First-principles data

Compound & Symmetry & System & Functional & Remark & Result \\
\hline
NH$_{2}$O⁻ (aq) cleavage of Si-H at an edge Si(OH)-H group of a 10-atom, H-passivated silicon cage representing a (100) surface & - & 3 further explicit waters, etchant at 1 mol/L, associative path & ωB97M-V/SMD//B3LYP-D4 & this method missed its lab check & free energy of the pre-reaction complex with respect to the isolated reactants at 25 °C -21.1 kJ mol⁻¹; Gibbs free energy of the first transition state (Si-O bond formation and H transfer) relative to the separated reactants at 25 °C 15.9 kJ mol⁻¹; Gibbs free energy change for forming the intermediate adduct from the separated reactants at 25 °C -18.9 kJ mol⁻¹; Gibbs free energy of TS2 (Si–H cleavage and 2 H transfers) relative to the separated reactants at 25 °C 30.9 kJ mol⁻¹; G(product complex) − G(separated reactants) at 25 °C -95.6 kJ mol⁻¹ \\
Al(CH$_{3}$CH(CH$_{2}$)CH$_{3}$)F(ads) → AlF(ads) + CH$_{3}$CH(CH$_{2}$)CH$_{3}$(ads) on D0₂₃ ZrAl$_{3}$(110) (Al-terminated) & - & - & optB88-vdW//rev-vdW-DF2 & this method puts whole depositions too far uphill & ΔE$_{rxn}$ (species adsorbed separately) 0.59 eV \\
CH$_{3}$CH$_{2}$OH on Pt(111) & - & - & RPBE//rev-vdW-DF2 & the same calculation in rev-vdW-DF2 missed its lab check & energy of adsorption (negative = exothermic) 0.12 eV; E$_{form}$ (ref. CH$_{4}$(g), H$_{2}$O(g), H$_{2}$(g)) 2.05 eV \\
O vacancy capturing one H in amorphous In-Si-O (In:Si = 14:1) & - & - & DD-PBE0 & a learned potential made the glass; not checked against measurements; some of its traps are shallow in r2SCAN, and may ionise in a larger cell; leaves out sites that trap nothing; at some sites another trap is over 1 eV lower & transition energy E(+1/-1), standard deviation over sites 0.39 eV; standard deviation of the (+1/-1) charge transition level over sites, after any downhill hop in each charge state 0.45 eV \\
the second intermediate in the aqueous cleavage of the Si-Si bond of Si(SiH3)3-SiH3 (a cluster model of silicon) by OH⁻ with N(CH3)4⁺ & - & 3 further explicit waters, etchant at 1 mol/L, its parts already together, associative path; at this point: with the bond broken and a new group on the center & ωB97M-V/SMD//B3LYP-D4 & - & Wiberg bond order between the central Si and the leaving Si 0.03; partial charge on the central Si from IAO population analysis 0.47 e; IAO charge on the leaving Si -0.22 e; new-bond Si–O Wiberg index 0.74 \\
an interstitial H2 molecule in amorphous In-Ga-Zn oxide (In:Ga:Zn = 4:1:1) & - & - & DFT (r2SCAN) & a learned potential made the glass; not checked against measurements & spread (1σ) over sites adjacent to voids in the lowest barrier for an elementary H$_{2}$ diffusion step at charge 0 0.71 eV \\
wurtzite GaN & - & Ge$_\text{Ga}$-Li$_\text{Ga}$ associate, charge 0, spin 1/2, about Cs symmetry, nucleus: N with 4 Ga at 1.95 Å, 2.99 Å from the atom with the most spin & hybrid DFT (HSE06) & - & site-projected net spin of p character (PAW sphere) 0.034 electrons \\
H diffusion along the Σ13 (31-40)[0001] symmetric tilt grain boundary in hcp Ru & - & - & DFT (PBEsol) & the same calculation in r2SCAN missed its lab check & diffusion activation energy along [0001], including any defect formation 0.24 eV; diffusion activation energy along [5$\bar{7}$20], including any defect formation 0.86 eV; minimum activation energy over directions, referenced to bulk diffusion -0.35 eV; activation energy in the easiest direction minus the bulk value, plus the segregation energy -0.56 eV \\
CH$_{3}$C(C)C(C)CH$_{3}$* → CH$_{3}$C(C)C(C)CH$_{2}$* + H* on Al/Ru-terminated RuAl(110) & - & - & harmonic transition-state theory on RPBE//rev-vdW-DF2 & - & base-10 logarithm of the forward reaction rate constant in s⁻¹ at 200 °C 0.3; base-10 logarithm of the forward reaction rate constant in s⁻¹ at 300 °C 2.4; base-10 logarithm of the forward reaction rate constant in s⁻¹ at 400 °C 3.8; log10 of the backward rate constant in site⁻¹ s⁻¹ at 300 °C and unit coverages 6.3 \\
Ti-substituted Hf$_{0.5}$Zr$_{0.5}$O$_{2}$ (monoclinic, P21/c) with a Ti cation fraction of 12.5% & - & clamped to the polar phase's (111) plane at +2% biaxial strain, in its own lowest orientation, one quasi-random Hf14Zr14Ti4O64 cell & DFT (PBEsol) & not checked against measurements & total energy relative to the ferroelectric orthorhombic (Pca2_1) film -22.6 meV per formula unit \\
single F atom inserted into amorphous TiN & - & mean over cells, without zero-point energy & DFT (r2SCAN) & not checked against measurements; the glass itself settled at a site, which makes this unsure; a most stable site has a host atom moved to another place, and a lower one may have been missed; a cell of the glass isn't fully settled; the settled glass's own saddles weren't calculated, which makes the barrier unsure; for H in metallic glasses such barriers are mostly above the measured ones; a learned potential made the glass & activation energy for diffusion 3.40 eV \\
GaAs(110) with Ga–OH and As–H termination, one ligand per top-layer atom & - & etch step *Ga + *AsH + HF(g) + NH3(g) → *Ga-F + *AsH-H + NH3(g) (HF splitting its H-F bond over Ga and AsH, with NH3 as the proton's relay), 1.35 nm² cell & transition-state theory on ωB97M-V//r2SCAN+rVV10 & not checked against measurements; the products lie above the transition state; the surface is metastable, as it has a lower form & log10 of the rate constant (s⁻¹) from an intermediate at 25 °C -18.3; log10 of the rate constant (s⁻¹) from an intermediate at 250 °C -4.0; log10 of the rate constant (s⁻¹) from an intermediate at 600 °C 3.8 \\
SiH$_{2}$* → SiH* + H* on Si/Ti-terminated Ti$_{5}$Si$_{3}$(0001) & - & - & harmonic transition-state theory on RPBE//rev-vdW-DF2 & the program warned about an electronic state; the barrier may be too low, as DFT didn't follow the whole path & base-10 logarithm of the forward reaction rate constant in s⁻¹ at 200 °C 10.3; base-10 logarithm of the forward reaction rate constant in s⁻¹ at 300 °C 10.9; base-10 logarithm of the forward reaction rate constant in s⁻¹ at 400 °C 11.3; log10 of the backward rate constant in site⁻¹ s⁻¹ at 300 °C and unit coverages 3.6 \\
a-InGaZnO$_{4}$ & - & reaction Zn-O + CH3OH → Zn-OCH3 + H-O of one molecule with one Zn-O bond, at one 1.99 Å bond picked for a low product, with the attacked Zn bonded to 5 O, and the leaving O to 1 Ga, 2 Zn and 1 In at angles of 88°, 104° and 137° to the bond & PBE0-D3(BJ) on r2SCAN+rVV10 geometries & a learned potential made the glass; the molecule splits at another bond first; the attacked bond doesn't fully break & calculated Γ-point band gap of the product supercell 3.41 eV \\
wurtzite-structure CdSe (P6₃mc) with an Al concentration of 1.1×10²¹ cm⁻³, i.e. 6.25% of the Cd replaced & - & periodic array of neutral dopants, at the undoped r2SCAN+rVV10 lattice, no spin-orbit coupling & TASK on r2SCAN geometries & not checked against measurements & E$_{V}$(doped) − E$_{V}$(undoped) with the host cores aligned -0.064 eV; Bloch character retained by the valence band edge 82 %; atom-projected weight of Al at the valence band edge E$_{V}$ 0.1 %; dopant-induced CB edge shift (host-core reference) -0.184 eV; spectral weight retained by the conduction band edge 97 %; fraction of the conduction band edge state on aluminum 3.4 % \\
a single Ni adatom at an A step (with a square microfacet) of Ir(111) & - & - & transition-state theory on RPBE with r2SCAN+rVV10's prefactor & the same calculation in r2SCAN+rVV10 missed its lab check on barriers; functionals disagree on its spin & rate constant k(25 °C) per path for hops along the step's lower edge 1.4 s⁻¹; rate constant k(100 °C) per path for hops along the step's lower edge 500 s⁻¹; rate constant k(250 °C) per path for hops along the step's lower edge 410000 s⁻¹; rate constant k(400 °C) per path for hops along the step's lower edge 1.7e+07 s⁻¹ \\
reaction CoCp(CO)2* → CoCp(CO)* + CO* on Co/Si-terminated CoSi(100) precovered with 20.5 Co per nm² & - & 1.56 nm² cell & harmonic transition-state theory on r2SCAN+rVV10//rev-vdW-DF2 & the same calculation in rev-vdW-DF2 missed its lab check on clean surfaces' barriers; the energy of spin polarization is rev-vdW-DF2's; a pose with a barely broken bond is lower; an adsorbate's ring lies on the surface, and has nearly left its metal; an adsorbed state may be short-lived; it may split as it lands; no saddle was found on the path; the slab's lower magnetic state isn't used; may be too fast, as any rise to the separated fragments isn't counted & base-10 logarithm of the forward reaction rate constant in s⁻¹ at 200 °C 13.0; base-10 logarithm of the forward reaction rate constant in s⁻¹ at 300 °C 13.1; base-10 logarithm of the forward reaction rate constant in s⁻¹ at 400 °C 13.1 \\
amorphous In-Ga-Zn oxide (In:Ga:Zn = 10:1:1) & - & O atom (bonded to 4 In; 3.68 Å from the defect) at interstitial H (charge +1; as a hydroxyl; nearest metals In at 2.8 Å, Zn at 2.8 Å, In at 2.9 Å, Ga at 3.4 Å and In at 3.7 Å) & DFT (r2SCAN) & such values missed their lab check; a learned potential made the glass; includes a lasting rearrangement of the glass & ¹⁷O QCC (C_Q) -2.42 MHz; η$_{Q}$ 0.83 \\
bixbyite In$_{2}$O$_{3}$ & Ia$\bar{3}$, no. 206 & Mo$_\text{In}$-Si$_\text{In}$ associate, charge +2, spin 1, on the In site with 6 O at a mean 2.19 Å and the In site with 6 O at a mean 2.19 Å, about C1 symmetry, nucleus: In with 6 O at 2.15 to 2.37 Å, 3.3 Å from the atom with the most spin & DD-PBE0 on HSE06 geometries & the isotropic part lacks core polarization & isotropic hyperfine coupling constant a$_{iso}$ for ¹¹⁵In 160 MHz; anisotropic ¹¹⁵In hyperfine interaction constant b (A∥ = a + 2b) 1.74 MHz \\
O-deficient, Cr-doped monoclinic Hf$_{0.5}$Zr$_{0.5}$O$_{2}$ (P21/c), 18.8% of cation sites holding Cr and 4.69% of O sites empty for charge neutrality & - & stress-free, one quasi-random Hf13Zr13Cr6O61 cell & r2SCAN+rVV10 & not checked against measurements & ΔE vs. Pca2_1 -22.9 meV per formula unit \\
free-standing HfO$_{2}$ slab (parent phase: polar orthorhombic Pca21, orientation: (010), cation layers: 6) & - & polar axis c, 2×1 cell, bare, doped with 2 N for O and 1 O vacancy per 53 Å² cell, dopants in the second cation layer at the face with the higher vacuum level before doping & PBEsol on r2SCAN+rVV10 geometries & not checked against measurements & E$_{sol}$ (NH$_{3}$ in, H$_{2}$O out) 2.415 eV per N; dopant-induced change in the vacuum energy difference across the slab (surface with higher E$_{vac}$ before doping minus the opposite surface) -0.31 eV \\
cubic Sc$_{2}$O$_{3}$ & Ia$\bar{3}$, no. 206 & Pd$_\text{Sc}$, on the 8a site with 6 O neighbours at a mean 2.12 Å & DD-RSH-CAM & this charge state isn't settled & d$_{min}$(Pd–O), q = +3 1.99 angstrom; displacement of Pd from the lattice site in charge state +3 0.02 angstrom \\
defect complex of an oxygen vacancy and an added nitrogen atom near the a-HfO$_{2}$/a-InGa$_{3}$Zn$_{2}$O$_{8}$ heterointerface & - & 0.7 Å into the amorphous InGa3Zn2O8 from interface 1 & HISS & one site in one model; a nearby site is lower; a lower state of another sort isn't counted; a lower structure may be missing; includes a wider rearrangement of the stack; an unsure charge correction; not checked against measurements & passivation reaction energy at the midgap Fermi level of amorphous InGa$_{3}$Zn$_{2}$O$_{8}$, chemical potential set by N$_{2}$ molecules (negative if exothermic) -1.28 eV; reaction energy for passivating the defect with NH$_{3}$ and liberating 3/2 H$_{2}$, Fermi level at the middle of the amorphous InGa$_{3}$Zn$_{2}$O$_{8}$ band gap (exothermic negative) -0.05 eV \\
wurtzite AlN & P6$_{3}$mc, no. 186 & Os$_\text{Al}$, charge +3, spin 1, about C3v symmetry, nucleus: Al with 4 N at 1.84 to 2.03 Å, 3.1 Å from the atom with the most spin, mean of 3 alike & hybrid DFT (HSE06) & - & aluminum-27 nuclear quadrupole coupling eQV_zz/h 15.2 MHz; quadrupolar asymmetry parameter η$_{Q}$ 0.31; integrated spin magnetization in the atom's Voronoi volume 0.012 electrons; s-orbital spin population in the atom's PAW sphere 0.002 electrons; site-projected net spin of p character (PAW sphere) 0.006 electrons; N$_{d}$↑ − N$_{d}$↓ in the atom's PAW sphere 0.003 electrons \\